formula & space group & system & functional & remark & principal ⁶³Cu hyperfine value (smallest in size) [MHz] & principal ⁶³Cu hyperfine value (middle in size) [MHz] & principal ⁶³Cu hyperfine value (largest in size) [MHz] & core-polarization part of the isotropic ⁶³Cu hyperfine coupling [MHz] \\
\hline
ZnO (zinc oxide) & - & complex formed by zinc-site copper and oxygen-site sulfur (Cu$_\text{Zn}$–S$_\text{O}$), charge 0, spin 1/2, about Cs symmetry, nucleus: Cu with 3 O at 1.91 to 2.12 Å and 1 S at 2.22 Å, part of the defect and with the most spin & DFT-HSE06 & transition-metal guests' couplings missed their lab check; much of the isotropic part may be the PAW potential's error; the orbital term is left out, and may be large & -71.4 & 177 & -697 & -213 \\
monoclinic hafnia & P2$_1$/c & complex formed by hafnium-site barium and copper at an interstitial site (Ba$_\text{Hf}$–Cu$_\text{i}$), charge 0, spin 1/2, about C1 symmetry, nucleus: Cu with 4 O at 1.90 to 1.93 Å and 2 Hf at 2.55 to 2.56 Å, part of the defect and with the most spin & DFT-HSE06 & transition-metal guests' couplings missed their lab check; much of the isotropic part may be the PAW potential's error; the orbital term is left out, and may be large & -123 & -127 & -889 & -190 \\